Computed values

DFT-PBEsol predicts that Hf6SnBi2 (P-62m) (P-62m order with 50% unlike pairs) has a near-Fermi-level density of states (DOS, window half-width ≈ 0.4 eV) of 0.590 states/eV per atom.
DFT-r2SCAN gives Ag<sub>3</sub>InGa<sub>2</sub>Se<sub>6</sub> (C2/m) (+1.5% uniaxial strain along [100]) (remark: doubtful: the cells may differ in a second way, such as a distortion that only some of them made, so their differences needn't come from the stated change) a near-Fermi-level density of states (DOS, window half-width ≈ 0.4 eV) of 0.179 states/eV per atom, a ΔE vs. the undeformed cell of -1.586 meV atom⁻¹ and a uniaxial stress (+ tensile, − compressive) of 0.096 GPa.
DFT (LDA) predicts that Ta<sub>7</sub>Pt<sub>6</sub> (R-3m) has a near-Fermi-level density of states (DOS, window half-width ≈ 0.4 eV) of 0.732 states/eV per atom.
DFT (LDA) gives CaTaO<sub>2</sub> (C2/m) (on the lattice of CaVO2) a near-Fermi-level density of states (DOS, window half-width ≈ 0.4 eV) of 0.362 states/eV per atom.
DFT-PBEsol predicts that NbW3Co8 (P-4m2) has a near-Fermi-level density of states (DOS, window half-width ≈ 0.4 eV) of 1.554 states/eV per atom, a spin polarization near E<sub>F</sub> of -5.65 % and a largest on-site spin moment of 0.221 Bohr magnetons.
GFN1-xTB (tight binding) gives Si<sub>6</sub>C<sub>5</sub>Sn (P3m1) a near-Fermi-level density of states (DOS, window half-width ≈ 0.4 eV) of 0.268 states/eV per atom.
DFT-r2SCAN predicts that Co6Sn5Al (Cmmm) (+3.6% biaxial strain in the (010) plane, other dimensions held) has a near-Fermi-level density of states (DOS, window half-width ≈ 0.4 eV) of 0.285 states/eV per atom, a spin polarization near E<sub>F</sub> of 12.68 %, a largest on-site spin moment of 1.075 Bohr magnetons, a ΔE vs. the undeformed cell of 32.49 meV atom⁻¹ and an average in-plane normal stress (+ tensile, − compressive) of 8.729 GPa.
r2SCAN+rVV10 predicts that NiWSe<sub>4</sub> (P2/c) (+1.5% uniaxial strain along [100]) has a near-Fermi-level density of states (DOS, window half-width ≈ 0.4 eV) of 0.611 states/eV per atom, a ΔE vs. the undeformed cell of 1.116 meV atom⁻¹ and a uniaxial stress (+ tensile, − compressive) of 1.364 GPa.
MS0 predicts that HfPd<sub>6</sub>Ge<sub>6</sub> (P6/mmm) has a near-Fermi-level density of states (DOS, window half-width ≈ 0.4 eV) of 0.478 states/eV per atom.
DFT-PBEsol predicts that Ti<sub>4</sub>CoNiAl<sub>5</sub> (Pm) (-1% biaxial strain in the (010) plane) has a near-Fermi-level density of states (DOS, window half-width ≈ 0.4 eV) of 0.604 states/eV per atom, a ΔE vs. the undeformed cell of 2.344 meV atom⁻¹ and an average in-plane normal stress (+ tensile, − compressive) of -2.553 GPa.
HSE06+D3(BJ) predicts that ordered TiSe<sub>1.75</sub>Te<sub>0.25</sub> (P3m1) has a near-Fermi-level density of states (DOS, window half-width ≈ 0.4 eV) of 0.216 states/eV per atom.
DFT-r2SCAN predicts that La2Al (Pnma) has a near-Fermi-level density of states (DOS, window half-width ≈ 0.4 eV) of 0.910 states/eV per atom.
rMS-RPBEl gives Nb<sub>4</sub>Ru<sub>4</sub>CN<sub>3</sub> (P-1) a near-Fermi-level density of states (DOS, window half-width ≈ 0.4 eV) of 0.580 states/eV per atom.
DFT-HSE06 gives In5GaSe8 (I-4) a near-Fermi-level density of states (DOS, window half-width ≈ 0.4 eV) of 0.227 states/eV per atom.
DFT-r2SCAN gives CaY<sub>3</sub>Al<sub>8</sub> (R3m) (-3% biaxial strain in the (0001) plane, other dimensions held) a near-Fermi-level density of states (DOS, window half-width ≈ 0.4 eV) of 0.490 states/eV per atom, a ΔE vs. the undeformed cell of 23.72 meV atom⁻¹ and an average in-plane normal stress (+ tensile, − compressive) of -6.692 GPa.
vdW-DF predicts that La6SbBi5 (C2/m) (+0.75% uniaxial strain along [100]) has a near-Fermi-level density of states (DOS, window half-width ≈ 0.4 eV) of 0.192 states/eV per atom.
DFT-r2SCAN gives CrAu<sub>2</sub>Ni (I-4m2) (-3.6% uniaxial strain along [110]) a near-Fermi-level density of states (DOS, window half-width ≈ 0.4 eV) of 0.804 states/eV per atom and a largest on-site spin moment of 3.583 Bohr magnetons.
DFT-PBEsol predicts that Mo<sub>4</sub>Rh<sub>8</sub>Co<sub>3</sub>Ni (Cm) (-1% biaxial strain in the (010) plane) has a near-Fermi-level density of states (DOS, window half-width ≈ 0.4 eV) of 0.839 states/eV per atom, a spin polarization near E<sub>F</sub> of -1.94 %, a largest on-site spin moment of 0.721 Bohr magnetons, a ΔE vs. the undeformed cell of 4.610 meV atom⁻¹ and an average in-plane normal stress (+ tensile, − compressive) of -5.721 GPa.
N12 gives Ir<sub>2</sub>Ta (Pnma) a near-Fermi-level density of states (DOS, window half-width ≈ 0.4 eV) of 0.565 states/eV per atom.
DFT-PBEsol predicts that Rh<sub>21</sub>B<sub>6</sub>Sn<sub>2</sub> (Fm-3m) has a near-Fermi-level density of states (DOS, window half-width ≈ 0.4 eV) of 0.920 states/eV per atom.
N12 predicts that Li2ReO3 (R-3c) (remark: not the ground state) has a near-Fermi-level density of states (DOS, window half-width ≈ 0.4 eV) of 0.478 states/eV per atom, a spin polarization near E<sub>F</sub> of 0.28 % and a largest on-site spin moment of 0.536 Bohr magnetons.
DFT (LDA) predicts that AuAg<sub>2</sub>Sn<sub>3</sub> (P6<sub>3</sub>/mmc) has a near-Fermi-level density of states (DOS, window half-width ≈ 0.4 eV) of 0.358 states/eV per atom.
DFT-PBEsol predicts that WMnFeGa (F-43m) has a near-Fermi-level density of states (DOS, window half-width ≈ 0.4 eV) of 0.395 states/eV per atom.
optB88-vdW gives TiSn<sub>2</sub>NbTe<sub>8</sub> (P3m1) a near-Fermi-level density of states (DOS, window half-width ≈ 0.4 eV) of 0.664 states/eV per atom.
DFT-r2SCAN predicts that Au<sub>3</sub>Ge (I4/mcm) (at 9 GPa) has a near-Fermi-level density of states (DOS, window half-width ≈ 0.4 eV) of 0.377 states/eV per atom.
DFT-r2SCAN predicts that Hf2ZrFe4Ge4 (Immm) has a near-Fermi-level density of states (DOS, window half-width ≈ 0.4 eV) of 0.531 states/eV per atom, a spin polarization near E<sub>F</sub> of -36.40 % and a largest on-site spin moment of 2.487 Bohr magnetons.
DFT-PBEsol gives Mg<sub>4</sub>La<sub>2</sub>AuAg (Amm2) (Amm2 order with 44% unlike pairs) a near-Fermi-level density of states (DOS, window half-width ≈ 0.4 eV) of 0.644 states/eV per atom and a relative energy vs. the Amm2 ordering with 67% heteroatomic pairs of -1.057 meV atom⁻¹.
SOGGA predicts that Ca2Ni6Cu3Ag (Imm2) (-1.5% uniaxial strain along [001]) has a near-Fermi-level density of states (DOS, window half-width ≈ 0.4 eV) of 0.983 states/eV per atom, a ΔE vs. the undeformed cell of 1.589 meV atom⁻¹ and a uniaxial stress (+ tensile, − compressive) of -2.462 GPa.
DFT-r2SCAN predicts that Ti<sub>3</sub>Nb<sub>2</sub>V<sub>2</sub>N<sub>7</sub> (R3m) (+2.25% biaxial strain in the (0001) plane, other dimensions held) has a near-Fermi-level density of states (DOS, window half-width ≈ 0.4 eV) of 0.619 states/eV per atom and an average in-plane normal stress (+ tensile, − compressive) of 13.72 GPa.
BEEF-vdW predicts that IrNi<sub>3</sub>Au<sub>6</sub>Al<sub>2</sub> (P3m1) has a near-Fermi-level density of states (DOS, window half-width ≈ 0.4 eV) of 0.707 states/eV per atom.
DFT-PBEsol gives ordered CdS<sub>0.625</sub>Se<sub>0.125</sub>Te<sub>0.25</sub> (P2/m) a near-Fermi-level density of states (DOS, window half-width ≈ 0.4 eV) of 0.206 states/eV per atom.
DFT-PBEsol predicts that WV<sub>3</sub>O<sub>8</sub> (P2/m) (+3.6% shear strain between [010] and [001]) has a near-Fermi-level density of states (DOS, window half-width ≈ 0.4 eV) of 0.484 states/eV per atom, a spin polarization near E<sub>F</sub> of 63.01 %, a largest on-site spin moment of 1.334 Bohr magnetons, a ΔE vs. the undeformed cell of 5.124 meV atom⁻¹ and a shear stress τ of 4.510 GPa.